chalcopyrite NaPN$_2$ by r2SCAN → D$_{calc}$ 3.16 g/cm3
Ti2SiO5 in I41/amd by HSE06 → E$_g$^HSE06 2.37 eV
Bi$_4$Si$_3$O$_{12}$ in I$\bar{4}$3m, #217 by r2SCAN → D$_{calc}$ 7.28 g/cm3, E$_{coh}$ per atom 5.03 eV/atom; vs measured: Bi4Si3O12 (eulytite, I-43d): density 6.6 g/cm³ (298 K)
MnCoO$_4$ in I4$_1$md, #109 by r²SCAN+U (remark: the magnetic order is undecided) → net spin moment 0.00 μ_B/atom
hexagonal BaZrSe3 in P63/mmc by r²SCAN+rVV10 → cell volume per atom 28.4 Å³/atom
Fe$_3$SrO$_4$ in Pm$\bar{3}$n, #223 by r²SCAN+U → cell volume per atom 12.4 Å³/atom
Lu3Pd3Tl2Ga in Amm2 by r2SCAN → net spin moment 0.00 μ_B/atom
YAs in P63/mmc, no spin by PBE → calculated electronic band gap 0.00 eV